rVV10 gives NaLiCdSnTe4 in No. 82 a mean atomic volume of 36 Å³/atom.
GGA-PBEsol gives InGa2SbAs2 in Imm2 (remark: without LO-TO splitting) a maximum zone-center phonon frequency (no LO-TO splitting) of 240 cm⁻¹.
r²SCAN predicts that trimanganese silicide in No. 225 (remark: doubtful: the run may have ended in a false, metastable or unconverged electronic or spin state) has a lowest zone-center optical phonon frequency (negative if imaginary) of 280.1 cm⁻¹.
GGA-PBEsol gives ZnScAlSSe3 in No. 1 an arithmetic mean of the Voigt and Reuss shear moduli of 12.25 GPa, a Hill Young's modulus EH of 32.76 GPa, an isotropic Poisson ratio (VRH) of 0.337, a longitudinal wave velocity of the polycrystalline aggregate of 3.578 km/s and a polycrystalline transverse sound velocity of 1.775 km/s.
SCAN0 gives Sc2InAl3N6 in No. 164 (+1.6% isotropic strain within the (0001) plane) a theoretical minimum direct band gap of 4.396 eV, a total energy per atom referenced to zero strain of 9.101 meV/atom and a mean in-plane stress (negative in compression) of 9.370 GPa.
EAM (force field) gives Mo3Ag in No. 71 (remark: doubtful: it relaxed to a cell whose proportions differ from the given one's by over 8%) a bulk modulus B0 of 199 GPa.
r²SCAN gives Sn3Ge3C2 in R3m a mean atomic volume of 19 Å³/atom.
HSE gives Sr2YScAg4Zn2 in C222 (remark: without LO-TO splitting) a maximum zone-center phonon frequency (no LO-TO splitting) of 186 cm⁻¹.
r²SCAN predicts that Pt2Mo-type MoNi2 has a lowest zone-center optical phonon frequency (negative if imaginary) of 156.0 cm⁻¹.
LDA (VWN) gives Sn2GeSe3 in P3m1 (+1.6% biaxial strain in the (11-20) plane) a theoretical E_gap of 0.0 eV.
HISS gives CrWPt10 in No. 139 (remark: doubtful) a net spin moment of 0.4 Bohr magnetons per atom.
HISS gives CuGaW2O6 in R3 (+1.6% biaxial strain in the (0001) plane) a mean atomic volume of 11 Å³/atom.
rSCAN predicts that CaMgAl in P-62m (remark: doubtful: it includes the strain energy of another functional's geometry) has a formation energy from the elements of -0.2 eV per atom.
GGA-PBEsol predicts that sodium hexafluorotantalate in No. 225 (remark: without LO-TO splitting) has a maximum zone-center phonon frequency (no LO-TO splitting) of 696 cm⁻¹.
rev-vdW-DF2 gives Y3C2 in No. 164 a mean density of states in a window of roughly ±0.2 eV centred on EF of 0.460 states/eV per atom.
TPSS predicts that Ca2CuO2Br in No. 166 has a theoretical minimum direct band gap of 2.882 eV.